{"compound": "pristine Si(100) in the p(2×2) asymmetric-dimer structure", "system": "one impact of a neutral 35 eV Ar atom, incident along the normal, aimed at a point 0.1 Å from the middle of the widest gap between the top atoms, on a line that passes 2.00 Å from Si 1.4 Å below the top and 0.10 Å from Si 2.7 Å below the top, slab at 0 K", "method": "r2SCAN molecular dynamics", "remark": "one trajectory, not a mean", "smallest projectile–Si internuclear distance during the collision [angstrom]": 1.48, "largest recoil energy imparted to any one silicon atom of the target [eV]": 22.44}